Computed values

compound & space group & functional & result \\
\hline
ScVAsSe$_2$ & #10 & r²SCAN+rVV10 & V/N 21.1 Å3/atom \\
Ba$_2$RuO$_3$N & #71 & r2SCAN & elastic shear modulus 63 GPa; modulus of elasticity in tension 163 GPa \\
MgCoC (magnesium cobalt carbide) & #129 & r2SCAN & V/N 12.2 Å3/atom \\
Cu$_2$FeF$_6$ (copper iron fluoride) & #48 & r²SCAN+U & V/N 12.6 Å3/atom \\
IrZn$_2$Sb (iridium zinc antimonide) & #36 & r²SCAN+rVV10 & crystallographic density D$_x$ 10.77 g/cm^3; cohesive energy (E$_{coh}$) 3.64 eV atom⁻¹; Fermi-level density of states 0.376 per eV per atom \\
GeNbTe$_2$ & #14 & the learned potential PET-MAD, at its own relaxed structure and not DFT's & V$_0$ (MLIP-relaxed structure) 27.12 Å3/atom; formation energy from a machine learning potential at its own optimized geometries -0.164 eV atom⁻¹; ML-potential decomposition energy (negative if stable, all structures relaxed with the same potential) 318 meV atom⁻¹ \\
Co$_2$GeTe$_5$ & #10 & r²SCAN+rVV10 & crystallographic density D$_x$ 7.52 g/cm^3; signed distance to the hull of all other phases (positive above) 100 meV atom⁻¹; cohesive energy (E$_{coh}$) 3.38 eV atom⁻¹; Fermi-level density of states 0.25 per eV per atom \\
Ca$_2$ZrO$_3$ (calcium zirconium oxide) & #194 & r2SCAN & net magnetization 0.00 μ_B/atom \\
Sc$_2$IrO$_6$ (scandium iridium oxide) & #150 & r2SCAN & crystallographic density D$_x$ 5.97 g/cm^3; signed distance to the hull of all other phases (positive above) 25 meV atom⁻¹; cohesive energy (E$_{coh}$) 6.02 eV atom⁻¹ \\
YAg3PdO4 & R3 & r2SCAN & V/N 15.7 Å3/atom \\
VAu$_4$Sb$_3$ (vanadium gold antimonide) & #65 & r²SCAN+rVV10 & calculated VBM–CBM gap 0.00 eV \\
Nb$_2$MnCoSi$_2$ (niobium manganese cobalt silicide) & #26 & r2SCAN & maximum local magnetic moment 2.91 Bohr magnetons; saturation magnetisation μ_0M_s 0.00 T; modulus of the electron spin polarization P(E$_F$) 0.00 %; energy gain of the FM state over the most stable alternative spin configuration -32 meV per magnetic atom \\